Simulation summary

LaSr3Te4 (Cmmm)
functional: r2SCAN+rVV10
plasma frequency: 2.84 eV
rms Fermi velocity: 6.05 ×10⁵ m/s
resistivity times mean free path: 37.2 ×10⁻¹⁶ Ω m²
lowest plasma frequency: 2.67 eV
highest plasma frequency: 2.99 eV
resistivity times mean free path along best axis: 34.3 ×10⁻¹⁶ Ω m²

NbSeS (P-3m1)
functional: r2SCAN+rVV10
site moments (Nb): 0.45 μB
site moments (S): 0.03 μB

GeSeBr2 (Pnna)
functional: HSE
calculated least direct gap: 3.04 eV
calculated band gap with spin-orbit coupling: 2.95 eV

cubic CuLaO3
functional: HSE
calculated band gap: 1.54 eV